Calculated properties

Pb2AlTaO6 in P4/mmm, +1% biaxial strain in the (001) plane, other dimensions held by HSE06@PBE => calculated smallest direct gap 3.005 eV
O6 Pb1 Ru2 Sr1 in I-42m by WC => density of states within about 0.2 eV of the Fermi level 0.575 states/eV per atom, spin polarisation near the Fermi level -24.81 %, largest spin moment on one atom 0.971 μB
MgZn3O4 in P3m1, -1% biaxial strain in the (0001) plane by DFT-r2SCAN => mean electron mass 0.25 m_e
Ag4 Bi2 Na1 in R-3m by DFT-PBEsol => density of states within about 0.2 eV of the Fermi level 0.283 states/eV per atom
hcp zinc metal in P6₃/mmc, +1% uniaxial strain along [0001] by DFT-PBEsol => density of states within about 0.2 eV of the Fermi level 0.184 states/eV per atom, mean Fermi velocity 14.60 10⁵ m/s, uniaxial stress, positive in tension 1.569 GPa
Bi1 Sb7 Te12 in R3m, +2% biaxial strain in the (0001) plane by r2SCAN+rVV10 => calculated band gap 0.00 eV
thorium dodecaboride in Fm-3m, -1.2% biaxial strain in the (111) plane by DFT (LDA) => volume 8.0 Å³/atom
Hf1 Sn1 in Pm-3m by DFT-PBEsol => density of states within about 0.2 eV of the Fermi level 1.298 states/eV per atom, mean Fermi velocity 3.703 10⁵ m/s, energy relative to the P213 structure 201.2 meV/atom
ScLiSTe in Pmm2 by DFT-PBEsol (remark: without LO-TO splitting) => top optical phonon 407 cm-1
hcp cobalt metal in P6₃/mmc, at 20 GPa by MEAM (force field) (remark: without LO-TO splitting) => top optical phonon 322 cm-1
hafnium(IV) telluride in P-3m1 by optB88-vdW => lowest optical phonon at the zone centre (negative if imaginary) 94.96 cm⁻¹
Fe2PtNi in Cmmm, -1% uniaxial strain along [001] by DFT-PBEsol => net moment 1.64 μB/atom